Calculated properties

Crystal; Symmetry; Case; Theory; Density of states within about 0.2 eV of the Fermi level [states/eV per atom]
AgPd4; #71; (001)-oriented surface, 13.8 Å thick layer; HSE06; 0.903